Simulation summary

monoclinic zirconium dioxide, F_O–Cl_O center, charge 0, on the O site with 3 Zr at 2.05 to 2.16 Å, atom: Zr with 5 O at 2.11 to 2.26 Å, 1 F at 2.32 Å and 1 Cl at 2.46 Å, 2.3 Å from the defect; r²SCAN; ground-state Bader charge of Zr 2.22 e; Zr Bader charge variation ΔQ with respect to the perfect lattice -0.44 e
single interstitial Zr atom in a-Ti42Si8N50, relaxation started from the biggest holes in the network, averaged over sites; r²SCAN (remark: a learned potential made the glass); q_Bader(Zr) at the energy minimum 1.97 e; Bader volume of Zr at its equilibrium site 12.6 Å³; magnetic moment of Zr at its equilibrium site 0 μ_B; distance from Zr to its nearest neighbor at rest 2.16 Å
C-type yttria, Zr_Y, charge -1, on the Y site with 6 O at 2.25 to 2.33 Å, atom: Zr with 6 O at 2.11 to 2.74 Å, part of the defect; r²SCAN; ground-state Bader charge of Zr 1.79 e
monoclinic HfO2(-111) hydroxylated to 2.3 bridged and 2.3 terminal OH groups/nm², Zr atom (in H2O2Zr; bonded to 2 O, and to 2 O of the surface) of the adsorbed product of the step O-H* + O-Zr(OH)3* → (O)2Zr(OH)2* + H2O (earlier: ZrCl4 binds at O-H and loses Cl as HCl, then H2O replaces the grafted group's Cl with OH, releasing HCl (three times)), areal coverage of 0.76 per square nanometer; r²SCAN on r²SCAN+rVV10 geometries (remark: the product may have lower forms); ground-state Bader charge of Zr 2.57 e; Bader charge of Zr with the core hole (hole charge included) 2.64 e; Bader electrons gained by the adsorbate upon core-hole creation (overestimates the charge transfer) 0.62
silicon (100) surface in the 2×1 reconstruction with one fluorine atom bonded to each dimer atom, Zr atom (bonded to 4 N, and to F of the surface) of intact adsorbed Zr(NMe2)4, areal coverage of 0.85 per square nanometer; r²SCAN on r²SCAN+rVV10 geometries (remark: at best metastable, as a reacted form is lower); ground-state Bader charge of Zr 2.36 e; Bader charge of Zr with the core hole (hole charge included) 2.28 e; Bader electrons gained by the adsorbate upon core-hole creation (overestimates the charge transfer) 0.15
TiRu [Pm-3m, #221], vacancy-mediated migration of zirconium, from substitutional Zr on the Ru sublattice plus an Ru vacancy, the most stable pair having Zr on an Ti site; r²SCAN (remark: a structure wasn't relaxed in its final electronic state); Bader atomic charge of zirconium in the transition-state configuration 1.27 e; magnetic moment of Zr at the transition state 0.1 μ_B; saddle-point relaxation volume 11.7 Å³; shortest Zr–Ru separation in the transition-state geometry 2.46 Å; shortest Zr–Ti separation in the transition-state geometry 2.72 Å
Ta4N5 [I4/m, #87], added Zr atom, on a Ta site, having kicked out the Ta atom; r²SCAN; net Bader charge of zirconium 2.17 e; magnetic moment on the Zr atom 0 μ_B; trace of the relaxation volume tensor 11.0 Å³; shortest Zr-N interatomic distance 2.17 Å
(2×1)-reconstructed Ge(100) surface with one Ge–OH and one Ge–H per dimer, all Ge–OH on the same side of the row, Zr atom (in C9H17N2Zr; bonded to 2 N and 5 C, and to O of the surface) of the adsorbed product of the step O-H* + ZrCp(NMe2)3 → O-Zr(C5H5)(NMe2)2* + HNMe2, areal coverage of 0.78 per square nanometer; r²SCAN on r²SCAN+rVV10 geometries (remark: the product may have lower forms); ground-state Bader charge of Zr 2.34 e; Bader charge of Zr with the core hole (hole charge included) 2.24 e; Bader electrons gained by the adsorbate upon core-hole creation (overestimates the charge transfer) 0.29